According to r2SCAN+rVV10, Mo-site-doped 2H-MoSe2 (P63/mmc) with an atomic ratio Tc/(Mo + Tc) of 4.17% (6.7×10²⁰ cm⁻³) (bulk layered crystal, periodic array of neutral dopants, at the undoped r2SCAN+rVV10 lattice, second-lowest competing form, site symmetry -6m2) (remark: not checked against measurements) has an energy relative to the favoured configuration with site symmetry mm2 of 0.08 eV, a mean nearest-neighbour distance of technetium of 2.508 Å and a Tc displacement from the substitutional site of 0.00 Å.